First-principles data

HSE06 predicts that Au on C's site in C [Fd-3m] (charge -2, spin 1/2, about Cs symmetry, nucleus: C with 4 C at 1.52 to 1.55 Å, 5.35 Å from the atom with the most spin, mean of 2 alike) has an A_iso(¹³C) of 25.5 MHz, a dipolar part of the ¹³C hyperfine interaction, (A∥ − A_iso)/2 of 1.90 MHz, a net spin within the atom's Voronoi cell of 0.016 electrons, a l = 0 projected spin population in the atom's PAW sphere of 0.004 electrons and an atomic p spin population ρ_p (PAW sphere) of 0.009 electrons.

DD-PBE0 on HSE06 geometries gives the Rh_{Si} defect in 4H-SiC [P63mc] (4H polytype, charge 0, spin 1/2, on the hexagonal site of Si, about Cs symmetry, nucleus: C with 3 Si at 1.86 to 1.89 Å and 1 Rh at 1.98 Å, 1.98 Å from the atom with the most spin) an A_iso(¹³C) of 0.33 MHz, a dipolar part of the ¹³C hyperfine interaction, (A∥ − A_iso)/2 of 5.77 MHz and a net spin within the atom's Voronoi cell of 0.058 electrons.